{"compound": "MgZr2Au3 intermetallic", "system": "(101) surface slab, about 12 Å thick ({301} on the underlying tetragonal axes), with Ag for the outermost Au", "method": "vdW-DF-C09", "electronic DOS in a window of about ±0.2 eV centered on the Fermi energy [states/eV per atom]": 0.770}